Calculated properties

| compound | symmetry | method | absorption cross section per unit volume of a small sphere in water from 400 to 700 nm [μm²/μm³] | absorption cross section per unit volume of a small sphere in water from 700 to 1350 nm [μm²/μm³] |
|---|---|---|---|---|
| Nb2NiCu | P4/mmm, #123 | r2SCAN meta-GGA | 15 | 3.8 |
| Pd2Au3In2 | C2/m, #12 | r2SCAN meta-GGA | 25 | 3.4 |
| Ca5Au2Ge2 | Cmce, #64 | r2SCAN meta-GGA | 20 | 11 |
| EuCd(OH)2Cl2 | P3m1, #156 | r2SCAN meta-GGA | 4.0 | 1.8 |
| NiPdAu | P4/nmm, #129 | r2SCAN meta-GGA | 18 | 3.6 |
| CaAg3Ga2 | Cmmm | r2SCAN meta-GGA | 20 | 4.6 |
| HfNbAg2Ge4 | P4mm | r2SCAN meta-GGA | 12 | 3.2 |
| Rh4Sn3Bi | Pm, #6 | r2SCAN meta-GGA | 16 | 4.4 |
| Sr4Mg3Ag | P4/mmm, #123 | r2SCAN meta-GGA | 33 | 12 |
| NaZnSb | P4/nmm, #129 | r2SCAN meta-GGA | 5.6 | 0.36 |
| Ca2GaGe | Amm2 | r2SCAN meta-GGA | 14 | 5.5 |
| Ca6Au5P | Cmmm, #65 | r2SCAN meta-GGA | 33 | 7.5 |
| Ag2Zn6Ga3 | P-1, #2 | r2SCAN meta-GGA | 7.1 | 1.9 |
| Ca4PtZn3 | Pmm2, #25 | r2SCAN meta-GGA | 37 | 5.7 |
| Y3IrAl3Ge2 | P-62m, #189 | r2SCAN meta-GGA | 9.3 | 2.8 |
| Y2HfSi2 | P4/mbm, #127 | r2SCAN meta-GGA | 15 | 6.2 |